Calculated properties

Within SG4, LiH$_{3}$O$_{2}$ (C2/m) is found to have a conduction-band effective mass of 0.56 mₑ.
A Co substitutional on Mn in Ta$_{2}$MnFe (P4/mmm) (1 in every 8 substituted) was studied in r2SCAN, where its N(E) within ~0.4 eV of E$_{F}$ equals 0.544 states/eV per atom, its electron spin polarization in an energy window around E$_{F}$ equals 51.32 %, its total magnetic moment per cell equals 9.188 μ_B and its largest local spin magnetic moment μ$_{spin}$ equals 1.564 μ_B.